DFT results

SrPd$_{4}$Si in No. 62 by r2SCAN -> modulus of rigidity 35 GPa, elastic modulus (E) 94 GPa
KSbO3 in R-3 by r2SCAN -> modulus of rigidity 37 GPa, elastic modulus (E) 95 GPa
Y2PdSn in Fm-3m by r2SCAN+rVV10 -> modulus of rigidity 24 GPa, elastic modulus (E) 65 GPa
C$_{4}$H$_{2}$ON$_{3}$ClF$_{6}$ in No. 14 by r2SCAN+D4 -> modulus of rigidity 3 GPa, elastic modulus (E) 7 GPa
Ni$_{3}$(PO$_{4}$)$_{2}$·8H$_{2}$O in No. 12 by r2SCAN+U+rVV10 -> modulus of rigidity 34 GPa, elastic modulus (E) 85 GPa
Ti$_{4}$Ni$_{4}$Ge$_{7}$ in No. 139 by r2SCAN -> modulus of rigidity 86 GPa, elastic modulus (E) 219 GPa
LaPt4B in P6/mmm by r2SCAN -> modulus of rigidity 70.3 GPa, elastic modulus (E) 188 GPa
MnCoGa in No. 107 by r2SCAN -> modulus of rigidity 71 GPa, elastic modulus (E) 186 GPa
Ra2Cu2O5 in Pna21 by r2SCAN+U+rVV10 -> modulus of rigidity 19 GPa, elastic modulus (E) 50 GPa
LiSiBO$_{4}$ in No. 82 by r2SCAN+rVV10 -> modulus of rigidity 77 GPa, elastic modulus (E) 185 GPa
YMnB in P4/nmm by r2SCAN -> modulus of rigidity 53 GPa, elastic modulus (E) 130 GPa
Ti$_{2}$V$_{4}$O$_{9}$ in No. 2 by r2SCAN+U -> modulus of rigidity 95 GPa, elastic modulus (E) 248 GPa